First-principles data

Crystal	Case	Theory	Remark	Result
clean nickel (111) surface	ordered monolayer of the phosphonic acid C12H24F3O3P (R-PO(OH)2 → RPO3H* + ½ H2, R = 12,12,12-trifluorododecyl), 3.85 molecules per nm², 1 per cell	rev-vdW-DF2	-	number of gauche defects in the tails 0 per cell; ⟨N<sub>bonds</sub>⟩ (molecule–surface) 2 per molecule; average O–Ni bond length (molecule–surface) 1.98 Å
clean platinum (111) surface	ordered monolayer of the sulfonic acid C18H38O3S (R-SO3H → RSO3* + ½ H2, R = octadecyl), 4.28 molecules per nm², 2 per cell	rev-vdW-DF2	includes a rearrangement of the surface	number of gauche defects in the tails 0 per cell; ⟨N<sub>bonds</sub>⟩ (molecule–surface) 2.5 per molecule; average O–Pt bond length (molecule–surface) 2.23 Å
bare GaN(10-10) surface	ordered monolayer of the thiol C11H25NS (R-SH → RS* + H*, R = 11-aminoundecyl, H* on a surface anion), 4.06 molecules per nm², 2 per cell	rev-vdW-DF2	-	number of gauche defects in the tails 0 per cell; ⟨N<sub>bonds</sub>⟩ (molecule–surface) 1.5 per molecule; average S–Ga bond length (molecule–surface) 2.43 Å
bare Rh(111)	ordered monolayer of the carboxylic acid C11H5F17O2 (R-COOH → RCOO* + ½ H2, R = 1H,1H,2H,2H-perfluorodecyl), 3.22 molecules per nm², 2 per cell	rev-vdW-DF2	-	number of gauche defects in the tails 0 per cell; ⟨N<sub>bonds</sub>⟩ (molecule–surface) 2 per molecule; average O–Rh bond length (molecule–surface) 2.08 Å
(0001) face of 4H-SiC fully covered with OH, one on each surface Si atom	ordered monolayer of the silanetriol C6H7F9O3Si (O-H* + R-Si(OH)3 → O-Si(OH)2R* + H2O, R = 1H,1H,2H,2H-perfluorohexyl), 3.05 molecules per nm², 1 per cell	rev-vdW-DF2	on the hexagonally stacked one of this polytype's two terraces; the silanes aren't cross-linked	number of gauche defects in the tails 0 per cell; ⟨N<sub>bonds</sub>⟩ (molecule–surface) 1 per molecule; adsorbate–surface Si–O bond length 1.62 Å
bare CoSi2(111), ending in a Si-Co-Si trilayer	ordered monolayer of the amine C18H39N (R-NH2 → RNH2*, R = octadecyl), 5.47 molecules per nm², 2 per cell	rev-vdW-DF2	not every molecule is bonded to the surface	number of gauche defects in the tails 0 per cell; ⟨N<sub>bonds</sub>⟩ (molecule–surface) 0.5 per molecule; adsorbate–surface N–Si bond length 1.97 Å
bare NiAl(110) surface	ordered monolayer of the sulfonic acid C8H18O3S (R-SO3H → RSO3* + ½ H2, R = octyl), 4.33 molecules per nm², 1 per cell	rev-vdW-DF2	-	number of gauche defects in the tails 0 per cell; ⟨N<sub>bonds</sub>⟩ (molecule–surface) 2 per molecule; average O–Al bond length (molecule–surface) 1.92 Å
bare TiN(100)	ordered monolayer of the phosphonic acid C12H24F3O3P (R-PO(OH)2 → RPO3H* + ½ H2, R = 12,12,12-trifluorododecyl), 3.2 molecules per nm², 2 per cell	rev-vdW-DF2	-	number of gauche defects in the tails 0 per cell; ⟨N<sub>bonds</sub>⟩ (molecule–surface) 2 per molecule; average O–Ti bond length (molecule–surface) 2.09 Å
bare RuAl(110)	ordered monolayer of the carboxylic acid C9H18O2 (R-COOH → RCOO* + ½ H2, R = octyl), 5.32 molecules per nm², 2 per cell	rev-vdW-DF2	r2SCAN+rVV10's magnetism here may be an artefact	number of gauche defects in the tails 0 per cell; ⟨N<sub>bonds</sub>⟩ (molecule–surface) 2 per molecule; adsorbate–surface O–Al bond length 1.88 Å; average O–Ru bond length (molecule–surface) 2.12 Å
bare Re(0001)	ordered monolayer of the amine C12H27N (R-NH2 → RNH2*, R = dodecyl), 3.81 molecules per nm², 1 per cell	rev-vdW-DF2	-	number of gauche defects in the tails 0 per cell; ⟨N<sub>bonds</sub>⟩ (molecule–surface) 1 per molecule; adsorbate–surface N–Re bond length 2.29 Å